Within SevenNet-0+D3(BJ) (machine-learned potential), Bi3SbS4Br4 (space group #1) (+2.4% (100) biaxial strain) is found to have a frequency of the lowest Γ-point optical mode (negative values denote imaginary frequencies) of 27.37 cm⁻¹.
Within DFT-HSE06, LaRh2B2O (space group #139) is found to have a C33 of 329.9 GPa, a C44 of 97.91 GPa, a νH of 0.287, a longitudinal acoustic velocity (polycrystalline average) of 6.409 km/s, a transverse elastic wave velocity in the polycrystal of 3.502 km/s and a Debye temperature ΘD from the average sound velocity of 501.4 K.
Li2O (space group P42/mnm) (started as P42/mnm) was studied in DFT-r2SCAN, where its theoretical direct band gap equals 4.214 eV.
Within DFT-HSE06, In2Ga2NSb3 (space group #156) (remark: without LO-TO splitting) is found to have a highest Γ-point phonon frequency of 520 cm⁻¹.